[HSE06 hybrid DFT] Fe5Ir [Cmmm], (010) surface, 8.6 Å film: E_vac − EF = 3.2 eV
[DFT (PBEsol)] HfNb2TiO8 [Pm, No. 6], substitutional N on the O site (site 4 of 8), sublattice concentration 1/16: DOS near EF (about ±0.4 eV) = 0.196 states/eV per atom
[HSE12s] La6IrCoPt2 [R3, No. 146], substitutional Y on the La site (site 2 of 2), sublattice concentration 1/24: DOS near EF (about ±0.4 eV) = 0.657 states/eV per atom
[PET-OMAD-S (machine-learned potential)] La2ScPt4Ga3 [P-4m2, No. 115], neutral C interstitial, 30-site supercell, all Δμ = 0 relative to the elemental phases: defect formation energy = 1.3 eV
[HSE06+D3] NiO2 (nickel dioxide) [R-3m, No. 166], sheet, 4-layer-thick film: IP = 9.6 eV
[r²SCAN+rVV10] InAl7P4As4 [Pm, No. 6], neutral interstitial As, 32-site supercell, all Δμ = 0 relative to the elemental phases: defect formation energy = 3.5 eV
[DFT (PBEsol)] AgTlS2 [I-42d, No. 122]: ΔHf = -0.1 eV/atom
[HSE06 hybrid DFT] Ac2S2Te (11-20) surface [P-3m1, No. 164], film 9.7 angstroms in thickness: IP = 4.9 eV